Task: estimate the PET-OMat-S (machine-learned potential) result for SrBaPBr (R3m).
Answer: bulk modulus B$_{0}$ 27 GPa

Task: estimate the PBEsol result for intermetallic Hf$_{3}$Pt (Pm$\bar{3}$n).
Answer: bulk modulus B$_{0}$ 156 GPa

Task: estimate the r2SCAN result for silver tin antimonide (AgSnSb) (F$\bar{4}$3m).
Answer: bulk modulus B$_{0}$ 63 GPa

Q: What does PET-OMat-S (machine-learned potential) give for CrNb$_{3}$C$_{2}$N$_{2}$ (P3m1)?
A: The bulk modulus B$_{0}$ is 255 GPa.

Task: estimate the MACE-MPA-0 (machine-learned potential) result for scandium nickel manganese germanide (Sc$_{2}$Ni$_{3}$MnGe$_{4}$) (P$\bar{4}$m2).
Answer: bulk modulus B$_{0}$ 116 GPa

Q: What does r2SCAN give for intermetallic TiAg$_{3}$ (I4/mmm)?
A: The bulk modulus B$_{0}$ is 113 GPa.

Task: estimate the PBEsol result for Sr2NiO3Br (P4/nmm) (on the lattice of Sr2NiO3Cl).
Answer: bulk modulus B$_{0}$ 92 GPa

Task: estimate the HSE06 result for Al$_{2}$PdIr$_{2}$FeTi$_{2}$ (P$\bar{4}$m2) (remark: doubtful: the result may have an error that comes from the set-up or the analysis).
Answer: bulk modulus B$_{0}$ 111 GPa

Task: estimate the PET-OMat-S (machine-learned potential) result for SrNiSn2Ge (I4mm).
Answer: bulk modulus B$_{0}$ 61 GPa

Task: estimate the SevenNet-0 (machine-learned potential) result for SrCaRh2O6 (C2/m).
Answer: bulk modulus B$_{0}$ 140 GPa

Q: What does optB88-vdW give for titanium palladium silicide (TiPd$_{5}$Si) (P4/mmm)?
A: The bulk modulus B$_{0}$ is 173 GPa.

Task: estimate the PET-OMat-S (machine-learned potential) result for intermetallic YCoAl$_{4}$ (Cmcm).
Answer: bulk modulus B$_{0}$ 90 GPa

Task: estimate the MACE-MPA-0 (machine-learned potential) result for intermetallic PdCu$_{2}$Al (P4/mmm).
Answer: bulk modulus B$_{0}$ 147 GPa

Q: What does r2SCAN give for Ba2Cu2Cd2Te5 (C2/m)?
A: The bulk modulus B$_{0}$ is 33 GPa.

Task: estimate the PET-MAD-S 1.6 (machine-learned potential) result for GaHf$_{4}$GeB$_{2}$ (P$\bar{6}$m2).
Answer: bulk modulus B$_{0}$ 118 GPa

Q: What does EAM (force field) give for intermetallic Pt$_{2}$Pd$_{3}$Cu (P4/mmm)?
A: The bulk modulus B$_{0}$ is 200 GPa.